DFT results

diamond cubic Si [Fd-3m], Au on Si's site next to interstitial F, charge -1, spin 1/2, about Cs symmetry, nucleus: Si with 3 Si at 2.31 to 2.33 Å and 1 Au at 2.34 Å, 4.03 Å from the atom with the most spin, mean of 2 alike
functional: PBEsol on HSE06 geometries
remark: a mean over unlike nuclei or directions; sensitive to the k-mesh; the isotropic part lacks core polarization
isotropic hyperfine constant a(²⁹Si): -4.39 MHz
²⁹Si dipolar hyperfine coupling T (A∥ = a_iso + 2T): -4.55 MHz